Simulation summary

Within hybrid DFT (HSE06), a two-dimensional (2D) nanosheet of SnGe3S5Se3 (remark: doubtful: it includes the strain energy of another functional's geometry) is found to have an energy of mixing from Sn4S5Se3 and Ge4S5Se3 as such sheets of 14.18 meV/atom.
A sheet of Sn3GeS5Se3 was studied in rSCAN (remark: doubtful: it includes the strain energy of another functional's geometry), where its energy of mixing from Sn4S5Se3 and Ge4S5Se3 as such sheets equals 10.89 meV/atom.